Computed values

When a single aluminum adatom on gold (111) subjected to 3% in-plane biaxial compression is calculated with r2SCAN+rVV10, the nearest-neighbour distance to Au at the saddle point for the most facile hop is 2.44 Å, the adatom height at the transition state of the easiest hop, relative to the clean surface's outermost atom is 1.81 Å, the q<sub>Bader</sub>(TS), lowest-barrier hop is 1.23 e and the absolute Hirshfeld spin moment of the adatom at the saddle point of the easiest hop is 0.00 μ_B.